{"formula": "ScNb4GaSi3", "sg": "P-1", "case": "temperature: 1600", "xc": "PET-MAD", "linear thermal expansivity α averaged over 300–1600 K in MD with a foundation potential [ppm/K]": 9.6, "thermal expansion anisotropy (max − min over the cell axes) from 300 K to 1600 K in MD with a universal interatomic potential [ppm/K]": 1.3}
{"formula": "VReCo2B2", "sg": "Pmn2_1", "case": "temperature: 1600", "xc": "PET-MAD, by classical dynamics", "linear thermal expansivity α averaged over 300–1600 K in MD with a foundation potential [ppm/K]": 8.8}
{"formula": "LaB6", "sg": "Pm-3m", "case": "temperature: 1600", "xc": "PET-MAD", "linear thermal expansivity α averaged over 300–1600 K in MD with a foundation potential [ppm/K]": 7.1, "thermal expansion anisotropy (max − min over the cell axes) from 300 K to 1600 K in MD with a universal interatomic potential [ppm/K]": 0.0}